crystal & space group & theory & result \\
\hline
AgCuZrTe₃ & C2/m, no. 12 & r2SCAN+rVV10 & electric field gradient Vzz at Ag -7.63 ×10²¹ V/m²; asymmetry parameter η of the Ag EFG tensor 0.04; electric field gradient Vzz at Cu 3.34 ×10²¹ V/m²; asymmetry parameter η of the Cu EFG tensor 0.32; size of the Cu NMR quadrupolar coupling CQ 17.8 MHz; highest NQR transition frequency for Cu 9.04 MHz \\
LaNi₂P₄ & I4/mmm, no. 139 & r²SCAN & electric field gradient Vzz at La -13.6 ×10²¹ V/m²; asymmetry parameter η of the La EFG tensor 0.00; size of the La NMR quadrupolar coupling CQ 67.7 MHz; highest NQR transition frequency for La 14.5 MHz; electric field gradient Vzz at Ni -1.63 ×10²¹ V/m²; asymmetry parameter η of the Ni EFG tensor 0.00 \\
ordered Fr₂K₀.₅Li₀.₅GaF₆ & R-3m, no. 166 & r²SCAN & electric field gradient Vzz at K 0.178 ×10²¹ V/m²; asymmetry parameter η of the K EFG tensor 0.00; size of the K NMR quadrupolar coupling CQ 0.260 MHz; highest NQR transition frequency for K 0.130 MHz; electric field gradient Vzz at Li 0.071 ×10²¹ V/m²; asymmetry parameter η of the Li EFG tensor 0.00 \\
Ti₃SiCN & P-3m1, no. 164 & r²SCAN & electric field gradient Vzz at Si -8.21 ×10²¹ V/m²; asymmetry parameter η of the Si EFG tensor 0.00; electric field gradient Vzz at C 0.31 ×10²¹ V/m²; asymmetry parameter η of the C EFG tensor 0.00; electric field gradient Vzz at N -0.24 ×10²¹ V/m²; asymmetry parameter η of the N EFG tensor 0.00 \\
Na₂Ag₂HfTe₄ & C2/m, no. 12 & r2SCAN+rVV10 & electric field gradient Vzz at Hf -9.67 ×10²¹ V/m²; asymmetry parameter η of the Hf EFG tensor 0.45; size of the Hf NMR quadrupolar coupling CQ 788 MHz; highest NQR transition frequency for Hf 165 MHz \\
YCuSnTe3 & Cmcm & r2SCAN+rVV10 & electric field gradient Vzz at Y -2.43 ×10²¹ V/m²; asymmetry parameter η of the Y EFG tensor 0.05; electric field gradient Vzz at Cu 0.64 ×10²¹ V/m²; asymmetry parameter η of the Cu EFG tensor 0.29; size of the Cu NMR quadrupolar coupling CQ 3.43 MHz; highest NQR transition frequency for Cu 1.74 MHz \\
mercury sulfide (HgS) & Fddd, no. 70 & r2SCAN+rVV10 & electric field gradient Vzz at S -13.0 ×10²¹ V/m²; asymmetry parameter η of the S EFG tensor 0.61; size of the S NMR quadrupolar coupling CQ 21.8 MHz; highest NQR transition frequency for S 11.5 MHz \\
Zr3PdCu2Al3 & P-62m & r²SCAN & electric field gradient Vzz at Al 0.68 ×10²¹ V/m²; asymmetry parameter η of the Al EFG tensor 0.74; size of the Al NMR quadrupolar coupling CQ 2.43 MHz; highest NQR transition frequency for Al 0.671 MHz \\
C₉H₁₄ClN₃O₃ & P2₁, no. 4 & r2SCAN+rVV10 & electric field gradient Vzz at Cl 2.18 ×10²¹ V/m²; asymmetry parameter η of the Cl EFG tensor 0.53; size of the Cl NMR quadrupolar coupling CQ 4.32 MHz; highest NQR transition frequency for Cl 2.26 MHz \\
koutekite (Cu₅As₂) & - & r²SCAN & electric field gradient Vzz at As -4.07 ×10²¹ V/m²; asymmetry parameter η of the As EFG tensor 0.51; size of the As NMR quadrupolar coupling CQ 30.6 MHz; highest NQR transition frequency for As 16.0 MHz \\
Ba₄GaNbO₈ & P2₁/c, no. 14 & r²SCAN & electric field gradient Vzz at Ga 5.65 ×10²¹ V/m²; asymmetry parameter η of the Ga EFG tensor 0.83; size of the Ga NMR quadrupolar coupling CQ 23.4 MHz; highest NQR transition frequency for Ga 13.0 MHz; electric field gradient Vzz at Nb 2.84 ×10²¹ V/m²; asymmetry parameter η of the Nb EFG tensor 0.81 \\
SrZrGeO₅ & C2/c, no. 15 & r²SCAN & electric field gradient Vzz at Sr 11.6 ×10²¹ V/m²; asymmetry parameter η of the Sr EFG tensor 0.61; size of the Sr NMR quadrupolar coupling CQ 85.5 MHz; highest NQR transition frequency for Sr 13.8 MHz; electric field gradient Vzz at Zr -16.4 ×10²¹ V/m²; asymmetry parameter η of the Zr EFG tensor 0.26 \\